DFT results

Q: What does HSE06 give for PdCo2SiO4 (space group No. 42) (+1.5% (001) biaxial strain)?
A: The magnetic moment per atom is 0.75 μB/atom.